First-principles data

an isolated pair of neutral V and Cu atoms, lowest electronic state found, classical scattering by the repulsive part of the potential, by centre-of-mass energy; scalar-relativistic r²SCAN (remark: not checked against measurements); diffusion cross-section Q⁽¹⁾ at E = 100 eV: 3.18 Å²; diffusion cross-section Q⁽¹⁾ at E = 300 eV: 1.94 Å²; diffusion cross-section Q⁽¹⁾ at E = 1000 eV: 1.04 Å²; diffusion cross-section Q⁽¹⁾ at E = 3000 eV: 0.542 Å²
monoclinic hafnium oxide in P2₁/c, H-F pair (Hᵢ–Fᵢ), charge-state-specific ground-state geometry; DD-r²SCAN (remark: the supercell may bias an open shell's anisotropy; not checked against measurements); lowest diagonal component of the elastic dipole tensor in its principal axes, for charge state +1 and a Fermi level at the valence band edge (positive if it swells the crystal): -1.0 eV; middle principal elastic dipole moment at charge +1, Fermi level at VBM (sign convention: positive expands the crystal): 3.2 eV; largest elastic dipole eigenvalue at charge +1, Fermi energy at the valence-band maximum (positive if the lattice expands): 9.5 eV
missing Sn atom in free-standing puckered monolayer SnS; r²SCAN+rVV10+SOC (remark: an unsure charge correction; such values missed their lab check); (2+/0) defect level above the top of the valence band: -0.16 eV; (2+/0) defect level below the bottom of the conduction band: 1.94 eV; defect level ε(+2/0) with respect to the vacuum level: -5.12 eV
prereaction complex for the ligand exchange SnCl₄(g) + Al(C₂H₅)₃(g) → Sn(C₂H₅)Cl₃(g) + Al(C₂H₅)₂Cl(g), spin multiplicity 1; r²SCAN-D4//ωB97X-D3(BJ) (remark: not checked against measurements); relative enthalpy at 298 K (vs. separated reactants): -22.8 kJ/mol